Computed values

compound	theory	shortest bond from adsorbate C to surface Si [Å]	shortest bond from adsorbate C to surface Ni [Å]	longest C-H bond length within the adsorbate [Å]	C-C bond length within the adsorbate [Å]
CH2CH(ads) on the mixed Ni–Si termination of NiSi(010) (unit cell edges b < a < c)	rev-vdW-DF2	1.88	2.27	1.11	1.51